Computed values

| Crystal | Space group | Case | Method | Average DOS within approximately ±0.4 eV of the Fermi level [states/eV per atom] |
|---|---|---|---|---|
| NiCo2W | #123 | neutral antisite tungsten on the nickel sublattice, 32-atom cell | r2SCAN | 0.778 |